| compound | space group | system | theory | remark | result |
|---|---|---|---|---|---|
| Li2ThBr6 | P-31m | - | r2SCAN+rVV10+SOC | - | harmonic average of the effective mass of holes over crystal directions 1.218 m_0 |
| Sn4MgZnO6 | Pm | - | DFT-r2SCAN | - | harmonic average of the effective mass of holes over crystal directions 0.584 m_0; 50th-percentile optical transition energy 4.208 eV; excess enthalpy over a mechanical mixture of Pmn21 Sn2ZnO3 and Pmn21 Sn2MgO3 0.819 meV/atom |
| K2HfH6 | P-62m | - | DFT-HSE06 | - | harmonic average of the effective mass of holes over crystal directions 2.209 m_0 |
| Ca5MgS6 | C2/m | - | r2SCAN+D4 | - | harmonic average of the effective mass of holes over crystal directions 0.526 m_0 |
| Ag2Cu4AsPS8 | Pm | - | DFT-r2SCAN | - | harmonic average of the effective mass of holes over crystal directions 0.752 m_0; 50th-percentile optical transition energy 4.154 eV; excess enthalpy over a mechanical mixture of Pmn21 AgCu2PS4 and Pmn21 AgCu2AsS4 1.693 meV/atom |
| CaAg2SiSe4 | I222 | - | r2SCAN+D3(BJ) | - | harmonic average of the effective mass of holes over crystal directions 0.319 m_0 |
| CdZn4SeTe4 | R3m | - | DFT (LDA) | - | harmonic average of the effective mass of holes over crystal directions 0.179 m_0 |
| WMoS2Se2 | Pmc21 | - | vdW-DF3-opt2 | - | harmonic average of the effective mass of holes over crystal directions 0.859 m_0 |
| CuAgAs2O4 | P1 | - | HLE16 | - | harmonic average of the effective mass of holes over crystal directions 1.619 m_0 |
| Al3Ga3PAs5 | R3 | - | DFT-r2SCAN | - | harmonic average of the effective mass of holes over crystal directions 0.252 m_0; 50th-percentile optical transition energy 4.615 eV |
| Bi2SSeI2 | Pm | two-dimensional structure, 1L | rVV10 | - | harmonic average of the effective mass of holes over crystal directions 0.966 m_0 |
| KRbSn2S2O | C2/m | - | TASK | - | harmonic average of the effective mass of holes over crystal directions 0.452 m_0 |
| GaSiO3 | P-31m | - | DFT-HSE06 | - | harmonic average of the effective mass of holes over crystal directions 0.590 m_0 |
| CoTeMoO6 | P2_12_12 | two-dimensional structure, 1L | HISS | not the ground state | harmonic average of the effective mass of holes over crystal directions 4.161 m_0; highest spin magnetic moment among all atomic sites 2.723 μB |
| HfTi2SiO8 | Imm2 | - | DFT (LDA) | - | harmonic average of the effective mass of holes over crystal directions 1.913 m_0 |
| Ba2SrSi3O9 | R-3m | - | DFT-PBEsol | - | harmonic average of the effective mass of holes over crystal directions 1.698 m_0; excess enthalpy over a mechanical mixture of R-3m BaSiO3 and R-3m SrSiO3 11.77 meV/atom |
| Sc5CuS8 | F-43m | - | DFT-PBEsol | - | harmonic average of the effective mass of holes over crystal directions 0.967 m_0 |
| CsRbMgI4 | I4mm | - | DFT-PBEsol | doubtful: two programs disagree under PBEsol | harmonic average of the effective mass of holes over crystal directions 1.083 m_0; isotropic Poisson ratio (VRH) 0.328; transverse acoustic velocity v_T in polycrystalline form 1.135 km s⁻¹; θ_D from elastic constants 107.6 K |
| ordered AgCl0.5I0.5 | I-42d | - | PBEsol+D3(BJ) | doubtful: it relaxed to a cell whose proportions differ from the given one's by over 8% | harmonic average of the effective mass of holes over crystal directions 0.601 m_0; largest normal-mode wavenumber at the simulation cell's Brillouin-zone center 220.2 1/cm |
| Sr2Ca3Bi2O2 | P-4m2 | - | SCAN | - | harmonic average of the effective mass of holes over crystal directions 0.203 m_0; excess enthalpy over a mechanical mixture of P4/mmm Sr5Bi2O2 and P4/mmm Ca5Bi2O2 11.86 meV/atom |
| ordered Ba0.75Sr0.25O | Cmmm | - | DFT-PBEsol | - | harmonic average of the effective mass of holes over crystal directions 0.927 m_0; arithmetic mean of the Voigt and Reuss shear moduli 41.24 GPa; Young's modulus E in the Hill approximation 105.7 GPa; isotropic Poisson ratio (VRH) 0.282; isotropic aggregate V_P 4.781 km s⁻¹; transverse acoustic velocity v_T in polycrystalline form 2.636 km s⁻¹ |
| Hf2SnSSe5 | Cm | - | r2SCAN+D3(BJ) | - | harmonic average of the effective mass of holes over crystal directions 0.538 m_0 |
| Ca2OCl2 | P-3m1 | - | HISS | - | harmonic average of the effective mass of holes over crystal directions 1.323 m_0 |
| Ag4Cl2IBr | I-4 | - | GFN1-xTB (tight binding) | - | harmonic average of the effective mass of holes over crystal directions 1.261 m_0; arithmetic mean of the Voigt and Reuss shear moduli 6.21 GPa; Young's modulus E in the Hill approximation 17.69 GPa; largest normal-mode wavenumber at the simulation cell's Brillouin-zone center 204.7 1/cm; excess enthalpy over a mechanical mixture of I-42d Ag2ClBr and I-42d Ag2ClI -0.711 meV/atom; isotropic Poisson ratio (VRH) 0.425 |
| In2Al2S3Se | - | two-dimensional structure | DFT-PBEsol | doubtful | harmonic average of the effective mass of holes over crystal directions 3.093 m_0 |
| Os2Sb2TeS | P-1 | - | DFT-r2SCAN | - | harmonic average of the effective mass of holes over crystal directions 0.641 m_0; excess enthalpy over a mechanical mixture of P21/c OsSbTe and P21/c OsSbS 59.44 meV/atom |
| CdZn3S2Se2 | Cm | - | SOGGA | - | harmonic average of the effective mass of holes over crystal directions 0.263 m_0 |
| BaSn2O3 | C2/c | - | r2SCAN+D3(BJ) | - | harmonic average of the effective mass of holes over crystal directions 0.714 m_0 |
| Cu2HgSiTe4 | Pmn2_1 | - | DFT-r2SCAN | - | harmonic average of the effective mass of holes over crystal directions 0.196 m_0 |
| As4O2SeS3 | Cm | - | r2SCAN+D3(BJ) | doubtful | harmonic average of the effective mass of holes over crystal directions 1.016 m_0 |
| ordered Sr0.25Ca0.75O3 | C2 | - | DFT-r2SCAN | - | harmonic average of the effective mass of holes over crystal directions 2.146 m_0; excess enthalpy over a mechanical mixture of Aea2 SrO3 and Aea2 CaO3 2.270 meV/atom |
| Rb2PbGe2Se4 | C2/m | - | DFT-PBEsol | doubtful | harmonic average of the effective mass of holes over crystal directions 0.463 m_0 |